- Co interstitial in a-In2O3, q = +3, average of the lowest-energy sites of the cells: r²SCAN (remark: this method missed its lab check; a learned potential made the glass) minimum interatomic distance to Co 1.81 Å